DFT results

Hf₂Pt₄S₁₆TiZr [C2/m, #12]
functional: r²SCAN+D3(BJ)
remark: doubtful: the cell and its end members may not have kept one structure
energy of mixing ΔE_mix (reference states: HfZrPt₂S₈ and HfTiPt₂S₈, both in space group P2/m): -0.374 meV atom⁻¹